DFT results

- As vacancy near the interface of pseudomorphic Al0.25Ga0.75As on GaAs(001), 5.0 Å into the Al0.25Ga0.75As from interface 1, at a site bonded to 1 Al + 3 Ga: HSE06 (remark: one site in one model; one charge is only metastable; this method missed its lab check) trap energy E_T − E_v in GaAs band-edge reference, vertical transition +2 → +1 0.35 eV, lattice relaxation energy following the vertical +2 → +1 transition 0.68 eV, offset ΔQ of the potential energy minima in the configuration coordinate diagram, +2/+1 9.4 amu^½ Å
- V_Ga near the HfO2/GaAs(110) interface, 7.1 Å into the GaAs from interface 2, the lower (110) face of GaAs against HfO2, at a site bonded to 4 As: HSE06 (remark: one site in one model; a metastable level; the defect moves or rebonds away from this site; this method missed its lab check; includes rebonding) trap energy E_T − E_v in GaAs band-edge reference, vertical transition 0 → -1 1.29 eV, lattice relaxation energy following the vertical 0 → -1 transition 1.22 eV, offset ΔQ of the potential energy minima in the configuration coordinate diagram, 0/-1 19.6 amu^½ Å
- As vacancy near the Al2O3/GaAs(001) interface with As termination, 9.4 Å into the GaAs from interface 1, the upper As-terminated (001) face of GaAs against Al2O3, at a site bonded to 4 Ga: HSE06 (remark: one site in one model; one charge is only metastable; this method missed its lab check) trap energy E_T − E_v in GaAs band-edge reference, vertical transition +2 → +1 0.44 eV, lattice relaxation energy following the vertical +2 → +1 transition 0.73 eV, offset ΔQ of the potential energy minima in the configuration coordinate diagram, +2/+1 11.2 amu^½ Å